DFT results

[r2SCAN ΔSCF on r2SCAN+rVV10 geometries] adsorbate-free Mo(110), O atom (in C5MoO5; bonded to C, and to 2 Mo of the surface) of the adsorbed product of the step Mo(CO)6 → Mo(CO)5* + CO*, surface coverage 0.89 nm⁻² (remark: not checked against measurements; the product may have lower forms): O 1s XPS chemical shift (work function of the adsorbate-free surface added) from O bound to C in gas-phase molybdenum hexacarbonyl = -3.90 eV, initial-state part of the O 1s shift (relative to O bonded to C in gaseous hexacarbonylmolybdenum, after adding the adsorbate-free surface's work function) = -0.87 eV, final-state (screening) part of the O 1s shift (relative to O bonded to C in gaseous hexacarbonylmolybdenum, after adding the adsorbate-free surface's work function) = -3.03 eV